Calculated properties

1. In(NH2)2(NH3)–NHIn(NH2)2(NH3) molecule in water, starting species, no attack yet on the dash-marked bond: ωB97M-V/SMD//B3LYP-D4 Wiberg bond order between the central In and the leaving N 0.39, intrinsic atomic orbital partial charge on the central indium atom 1.43 e, IAO partial charge of the leaving nitrogen atom -1.03 e, E_HOMO -8.702 eV, energy of the lowest unoccupied molecular orbital (which may be diffuse) 0.218 eV
2. InF2(H2O)–NHIn(OH)2(H2O) molecule in water, starting species, no attack yet on the dash-marked bond: ωB97M-V/SMD//B3LYP-D4 Wiberg bond order between the central In and the leaving N 0.51, intrinsic atomic orbital partial charge on the central indium atom 1.72 e, IAO partial charge of the leaving nitrogen atom -1.01 e, E_HOMO -10.791 eV, energy of the lowest unoccupied molecular orbital (which may be diffuse) -0.163 eV